DFT results

Q: What does rev-vdW-DF2 give for the reaction IrO(CH2CHCH2)* → Ir(CH2CHCH2)* + O* on Ir(111) (remark: this method missed its lab check)?
A: The activation barrier from the adsorbed reactant is 0.45 eV.

Q: What does optB88-vdW//rev-vdW-DF2 give for the reaction CH3C(CH)CHC(C)CH2* → CH3C(C)CHC(C)CH2* + H* on Ru(10-15) (remark: the same calculation in rev-vdW-DF2 missed its lab check)?
A: The activation barrier from the adsorbed reactant is 0.65 eV.

Q: What does rev-vdW-DF2 give for cyclo[C(CCHO)CCHCHCH]* → cyclo[C(CCO)CCHCHCH]* + H* on Rh(211) (remark: this method missed its lab check)?
A: The activation barrier from the adsorbed reactant is 0.70 eV.

Task: estimate the rev-vdW-DF2 result for scission of surface-bound CCHCHCH(O)CC into surface-bound CCHCHCHO and C2 on Mo(321) (remark: this method missed its lab check; the barrier may be too low, as DFT didn't follow the whole path).
Answer: activation barrier from the adsorbed reactant 0.50 eV

Task: estimate the optB88-vdW//rev-vdW-DF2 result for scission of surface-bound CH$_2$CC into surface-bound CH$_2$ and C2 on Cu(111) (remark: the same calculation in rev-vdW-DF2 missed its lab check).
Answer: activation barrier from the adsorbed reactant 2.05 eV

Task: estimate the rev-vdW-DF2 result for CH$_2$NH* → CHNH* + H* on Si-terminated HfSi(210) (b < c < a) (remark: this method missed its lab check).
Answer: activation barrier from the adsorbed reactant 0.67 eV and energy of the transition state relative to the gas-phase reactant -1.21 eV

Q: What does rev-vdW-DF2 give for Ta(HI)NI$_2$* dissociation into TaNI$_2$* + HI* on the nitrogen-terminated (10$\bar{1}$1) surface of ε-TaN (remark: this method missed its lab check; the saddle is mainly another motion than the bond's breaking; further bonds break past the saddle)?
A: The activation barrier from the adsorbed reactant is 0.23 eV.

Task: estimate the RPBE//rev-vdW-DF2 result for CHCC* → CHC* + C* on Si-terminated PtSi(011) (b < a < c setting) (remark: the surface itself rearranges).
Answer: activation barrier from the adsorbed reactant 2.70 eV

Task: estimate the RPBE//rev-vdW-DF2 result for the reaction C2H2* → 2 CH* on Mo/Si-terminated tetragonal MoSi2(110).
Answer: activation barrier from the adsorbed reactant 1.74 eV and energy of the transition state relative to the gas-phase reactant -0.66 eV